NaAlTe2 (I4/mcm, No. 140) by r2SCAN+rVV10 → net magnetic moment 0.0 μB/atom
Sr3Ca3RhPd2 (P-62m, No. 189) by DFT-r2SCAN → net magnetic moment 0.0 μB/atom
Th2Nb2C3 (C2/m, No. 12) by DFT-r2SCAN → net magnetic moment 0.0 μB/atom
barium ferrate (Pnma, No. 62) by r2SCAN+U → net magnetic moment 0.0 μB/atom
CsTh3N4 (R-3m, No. 166) by r2SCAN+rVV10 → net magnetic moment 0.0 μB/atom
eulytine (bismuth orthosilicate) by DFT-HSE06 → net magnetic moment 0.0 μB/atom
OsGa2 (Fddd, No. 70) by r2SCAN+rVV10 → net magnetic moment 0.0 μB/atom
Cu3Sb (P63/mmc) by r2SCAN+rVV10 → net magnetic moment 0.0 μB/atom
Sr4SiTeSe (I212121, No. 24) by DFT-r2SCAN → net magnetic moment 0.0 μB/atom
Zr7RhInAl (P4mm) by DFT-r2SCAN → net magnetic moment 0.0 μB/atom
dinickel silicide (P-3m1, No. 164) by DFT-r2SCAN → net magnetic moment 0.0 μB/atom
Y6Ge4SiTe (P21/m, No. 11) by DFT-r2SCAN → net magnetic moment 0.0 μB/atom
TlIn2Ga2O6(AsO4) (P-1) by r2SCAN+rVV10 → net magnetic moment 0.0 μB/atom
K4CuCl5 (P21/m, No. 11) by DFT-r2SCAN → net magnetic moment 0.0 μB/atom
Ba4AgMo5O20 (P-1, No. 2) by r2SCAN+U (remark: the magnetic order is undecided) → net magnetic moment 0.0 μB/atom
GeNb2Mo2S8 (Cmce, No. 64) by DFT-r2SCAN → net magnetic moment 0.0 μB/atom
Hg3ZnS4 (P-43m, No. 215) by r2SCAN+rVV10 → net magnetic moment 0.0 μB/atom
ScCoGa (Pnma) by DFT-PBEsol → net magnetic moment 0.0 μB/atom
YCu16Zn7AlSi7Te32 (Cm, No. 8) by HSEsol → net magnetic moment 0.0 μB/atom
Zn3Be9PoSe11 (P3m1, No. 156) by r2SCANh → net magnetic moment 0.0 μB/atom
Cs2La2ThTi2O10 (I4/mmm) by DFT-r2SCAN → net magnetic moment 0.0 μB/atom
TlAuS2 (Imma, No. 74) by DFT-HSE06 → net magnetic moment 0.0 μB/atom
BCN (Pm, No. 6) by r2SCAN+rVV10 → net magnetic moment 0.0 μB/atom
Ir5Pt2 (R-3m, No. 166) by DFT-r2SCAN → net magnetic moment 0.0 μB/atom